- HfSSe, I_{Se} defect in a sheet, 1 out of 12: DFT (PBEsol) a-axis lattice constant 3.654 angstrom, out-of-plane distance between the outermost atoms 3.379 angstrom, average distance from the dopant site to its 3 nearest neighbors 2.984 angstrom, relative change in area per atom -0.040 %
- LaIrIn₅ [P4/mmm], neutral Ir_{In} defect (11-fold site), 28-atom supercell, elemental reference states: DFT (PBE) E_f 1.52 eV
- spinel Sc₂ZnO₄: DFT (PBEsol) average ε∞ 4.553, polarization-averaged long-wavelength refractive index 2.134, signed birefringence (nε − nω) 0.000
- Li₂GeWO₆ [R-3], (11-20)-oriented surface, slab thickness = 7.6 Å: revPBE calculated electronic band gap 1.92 eV
- kesterite Cu₂ZnSnS₄, In_{Sn} defect, 1 out of 4: DFT (PBEsol) energy of substitution -0.24 eV
- In₂AlAs₃ [Imm2], (100)-oriented surface, slab thickness = 6.3 Å: DFT (PBEsol) calculated electronic band gap 0.35 eV
- AgInSn [P3m1], (11-20)-oriented surface, slab thickness = 5.1 Å: DFT (PBE) E_surf 0.40 J/m²
- Cd₄ZnS₃Se₂ [Imm2], (100)-oriented surface, slab thickness = 6.2 Å: DFT-LDA calculated minimum direct band gap 1.702 eV
- GaAlS₃ [C2/m], (001)-oriented surface, slab thickness = 6.9 Å: DFT-LDA ionisation energy 6.66 eV
- TiSiC2 [P63mc], (11-20) surface, 8.0 Å film: DFT (PBE) calculated minimum direct band gap 0.931 eV
- MnPdTe2 [P-3m1]: DFT (PBEsol) calculated electronic band gap 0.00 eV
- orthorhombic MnP, (001)-oriented surface, slab thickness = 5.8 Å: SevenNet-0 (machine-learned potential) E_surf 1.46 J/m²
- SbGaSe2S [Pm]: PBE+D3(BJ) ΔEf -0.40 eV atom⁻¹
- zinc-blende GaN, (110)-oriented surface, slab thickness = 9.5 Å: DFT (PBEsol) E_vac − E_CBM 4.23 eV; vs measured: GaN (P63mc): electron affinity 4.1 eV
- SnGeO₄ [P-42₁m], (100)-oriented surface, slab thickness = 9.2 Å: r2SCAN meta-GGA ionisation energy 8.42 eV
- MgScAlO₄ [R3m], Ti_{Al} defect, (0001) biaxial strain ε∥ = +0.5% (ordered-cell indexing), 1 of 4 sublattice sites: PBE0 (remark: doubtful) net μ_spin per cell 1 μ_B
- rock-salt CdS, Hg_{Cd} defect, 1 out of 16: SCAN (remark: doubtful: it includes the strain energy of another functional's geometry) energy of substitution 1.63 eV
- TiTaSi4 [Amm2], neutral Ta vacancy, 30-atom cell: DFT (PBEsol) mean outward relaxation of the nearest neighbours around the defect -0.122 angstrom, largest displacement of a host atom 0.208 angstrom
- Ti₂HgC₂ [P4mm], neutral C_{Hg} defect, 40 atoms per supercell: r2SCAN meta-GGA electronic density of states near the Fermi level (within about 0.4 eV) 0.325 states/eV per atom
- AgAl [R-3m], (11-20)-oriented surface, slab thickness = 7.4 Å: PET-OMat-S (machine-learned potential) E_surf 0.82 J/m²
- YTe3 [Cmcm]: vdW-DF-cx electronic density of states near the Fermi level (within about 0.2 eV) 0.239 states/eV per atom
- GaAl₂Sb₃, thin (11-20)-oriented layer, film thickness ~9 Å, {110}-oriented with respect to the parent cubic axes: HSE06@PBE ionisation energy 5.05 eV
- InGaP₂ [Pmn2₁], (100)-oriented surface, slab thickness = 6.0 Å: HSEsol calculated minimum direct band gap 2.178 eV; vs measured: bulk Ga0.5In0.5P (alloy, F-43m): band gap 1.85 eV (direct)
- MgCdGa₄O₈ [F-43m], Sn_{Ga} defect, x_Sn = 12.5%: DFT (PBE) (remark: doubtful) calculated largest gap near EF 1.674 eV
- TiMoSi₂ [P2₁/m], (100)-oriented surface, slab thickness = 9.7 Å: PET-OMAD-S (machine-learned potential) E_surf 1.92 J/m²
- Ti₂NbAl₉ [P-1], neutral V_{Al} defect (site 4 of 4), 24 atoms per supercell: r2SCAN meta-GGA electronic density of states near the Fermi level (within about 0.4 eV) 0.484 states/eV per atom
- ScInGaN₃ [P3m1]: HSEsol calculated largest gap near EF 2.818 eV, calculated E_gap (HOMO-LUMO) 2.818 eV
- Sc₂Ga₃AlN₆ [Cm]: AM05 V/N 12.3 Å³/atom
- WC-type NbN [P-6m2], (11-20) surface, 4.4 Å film: DFT (PBE) (remark: doubtful: it includes the strain energy of another functional's geometry) E_surf 2.97 J/m²
- Re₂C [P6₃/mmc], S_{C} defect, 1 out of 8: r2SCAN meta-GGA electronic density of states near the Fermi level (within about 0.4 eV) 0.262 states/eV per atom
- Ge5Si9 [C2]: PET-MAD-S 1.6 (machine-learned potential) Hill-averaged shear modulus GH 49.99 GPa, VRH-averaged elastic modulus E 124.4 GPa, Poisson's ratio (Hill) 0.244, empirical-model Hv 7.549 GPa
- face-centered cubic Ni, (001)-oriented surface, slab thickness = 6.9 Å: EAM (force field) E_surf 1.57 J/m²; vs measured: Ni (Fm-3m): mean surface energy 1.9 J/m² (solid-vapour, near melting point)